DFT results

scandium oxychloride (R-3m, rhombohedral) by DFT (r2SCAN) → highest vibration at Γ, without the longitudinal shift 568 cm⁻¹, strongest Raman line between 120 and 400 cm⁻¹ 186 cm⁻¹, scattering efficiency of the strongest Raman line between 120 and 400 cm⁻¹ 290.3 10⁻⁹ per cm and steradian, scattering efficiency of all the Raman lines between 120 and 400 cm⁻¹, longitudinal ones aside 479.9 10⁻⁹ per cm and steradian, share of the strongest Raman line between 120 and 400 cm⁻¹ in the spectrum's area 44 %
LuRh2In (Fm-3m, cubic) by r²SCAN+rVV10 → formation energy -0.89 eV per atom
CsCu3S2 (P-3m1, trigonal) by r²SCAN+rVV10 → volume 26.2 Å³ per atom
delafossite CuCoO2, temperature: 300 by Boltzmann equation in PET-MAD, on a structure that the potential relaxed and DFT didn't → mean lattice thermal conductivity at 300 K by the Boltzmann equation in a learned potential 104.51 W/(m K), lattice thermal conductivity in its best direction at 300 K by the Boltzmann equation in a learned potential 111.7 W/(m K), lattice thermal conductivity in its worst direction at 300 K by the Boltzmann equation in a learned potential 100.92 W/(m K), ratio of the best direction's lattice thermal conductivity to the worst's at 300 K by the Boltzmann equation in a learned potential 1.11, mean lattice thermal conductivity with one isotope of each element at 300 K by the Boltzmann equation in a learned potential 107.37 W/(m K), mean width of the phonons, as a share of their frequency, at 300 K by the Boltzmann equation in a learned potential 1.6 %
ZnAlAsSe (Pmm2, orthorhombic) by DFT (r2SCAN) → formation energy -0.70 eV per atom
double perovskite Rb2NaInF6 by hybrid DFT (HSE06) → formation energy -2.85 eV per atom
SrAuGeH (P3m1, trigonal) by isotropic Eliashberg theory in PBEsol → superconducting temperature by isotropic Eliashberg theory 0.2 K
BaCu4Se3 (Cmcm) by DFT (r2SCAN) → density 6.46 g/cm³, energy above competing phases 21 meV/atom, cohesive energy 3.85 eV/atom
BiMgSe2I (C2/m) by r²SCAN+rVV10 → volume 28.0 Å³ per atom
Bi2MgI2 (P-3m1, trigonal) by r²SCAN+rVV10 → net magnetic moment 0.00 μB per atom
NaIn2Cl3 (Cmmm, orthorhombic) by r²SCAN+rVV10 → density 3.74 g/cm³, energy above competing phases 39 meV/atom, cohesive energy 3.08 eV/atom
tin(II) bromide iodide (P21/c, monoclinic) by r²SCAN, of the electrons alone, at long wavelengths → birefringence 0.180, refractive index 2.414
Zr2Te (P4/nmm, tetragonal) by r²SCAN+D4 → net magnetic moment 0.00 μB per atom
CaWO4 (I41/a) by DFT (r2SCAN) → calculated least direct gap 4.60 eV
ordered Zr1.5Ti0.5PbC (P3m1, trigonal) by DFT (r2SCAN) → net magnetic moment 0.00 μB per atom
Ni5InP (P4/mmm), wavelength: 633, thickness: 10 by r²SCAN, from the optical spectrum → plasma energy of the free electrons 3.06 eV